the aqueous cleavage of the Ge-O bond of GeF3-OSiH3 (a cluster model of SiGe's oxide) by H3PO4 (3 further explicit waters, etchant at 1 mol/L, associative path) was studied in ωB97M-V/C-PCM//B3LYP-D4 (remark: this method missed its lab check), where its Gibbs free energy of the fifth transition state (Ge–O bond cleavage) relative to the separated reactants at 25 °C equals 1.1 kJ/mol and its Gibbs free energy of the product complex relative to the separated reactants at 25 °C equals -12.7 kJ/mol.

Within ωB97M-V/SMD//B3LYP-D4, the aqueous cleavage of the Si-N bond of Si(NH2)3-NHSiH3 (a cluster model of silicon nitride) by water (helped by H3PO4) (3 further explicit waters, etchant at 1 mol/L, associative path) (remark: this method missed its lab check) is found to have a G(TS5) − G(separated reactants) for H transfer at 25 °C of -27.0 kJ/mol, a ΔG of the fifth intermediate (adduct) vs. separated reactants at 25 °C of -42.1 kJ/mol, a free-energy change at 25 °C on going from the separated reactants to the sixth transition state (cleavage of the Si-N bond) of -15.8 kJ/mol and a Gibbs free energy of the product complex relative to the separated reactants at 25 °C of -118.5 kJ/mol.

Si(NH2)3–N(CH3)SiH3 + H3O⁺(aq) (Si–N acid hydrolysis, SiCN cluster model) (associative attack at 1 molar etchant, with 3 more water molecules included explicitly) was studied in PBE0-D3(BJ)/SMD//B3LYP-D4 (remark: this method missed its lab check; in ωB97M-V/SMD it lies below a neighboring minimum, so is no barrier from that side), where its G(TS5) − G(separated reactants) for H transfer at 25 °C equals -63.9 kJ/mol.

attack by H2O2, with retention of its O–O bond, that ruptures the Hf–O bond of a Hf(OH)2F-OHf(OH)3 cluster representing HfO2 in aqueous medium (pathway with the entering group first bound to the metal, at 1 M etchant with 3 more explicit waters) was studied in ωB97M-V/SMD//B3LYP-D4 (remark: this method missed its lab check; includes the metal's uptake of water; the metal may hold too few waters; forms with a further bridge, which can be much lower, were left out), where its Gibbs free energy of the fifth transition state (Hf–O bond cleavage) relative to the separated reactants at 25 °C equals -62.3 kJ/mol and its Gibbs free energy of the product complex relative to the separated reactants at 25 °C equals -67.1 kJ/mol.

Within PBE0-D3(BJ)/SMD//B3LYP-D4, the aqueous oxidation of the Si-P bond of SiH2(OH)-PH2 (a cluster model of phosphorus-doped silicon) by peracetic acid (3 extra explicit H2O, [etchant] = 1 M, multistep oxidation pathway) (remark: this method missed its lab check; in ωB97M-V/SMD it lies below a neighboring minimum, so is no barrier from that side) is found to have a Gibbs energy of the fifth transition state relative to the separated reactants (Si-P breaks and 2 H transfers, 25 °C) of -308.9 kJ/mol.

Within LC-ωPBE-D3(BJ)/SMD//B3LYP-D4, Si(NH2)3–NHSi(CH3)3 + H2O (aqueous Si–N cleavage assisted by H3PO4, SiCN cluster model) (associative attack at 1 molar etchant, with 3 more water molecules included explicitly) (remark: this method missed its lab check; the vibrations don't confirm a saddle) is found to have a G(TS5) − G(separated reactants) for H transfer at 25 °C of -26.8 kJ/mol.

Within LC-ωPBE-D3(BJ)/SMD//B3LYP-D4, the aqueous cleavage of the Ge-O bond of Ge(OH)F2-OGe(OH)3 (a cluster model of GeO2) by HF (3 further explicit waters, etchant at 1 mol/L, associative path) (remark: this method missed its lab check) is found to have a Gibbs free energy of the fifth transition state (Ge–O bond cleavage) relative to the separated reactants at 25 °C of 18.6 kJ/mol and a Gibbs free energy of the product complex relative to the separated reactants at 25 °C of -10.2 kJ/mol.

Within ωB97M-V/SMD//B3LYP-D4, the cleavage of the Si–N bond of the silicon nitride cluster model Si(NH2)2F-NHSiH3 by HF in aqueous solution (associative attack at 1 molar etchant, with 4 more water molecules included explicitly) (remark: this method missed its lab check; a structure keeps a stray imaginary mode; the vibrations don't confirm a saddle) is found to have a G(TS5) − G(separated reactants) for H transfer at 25 °C of -24.8 kJ/mol.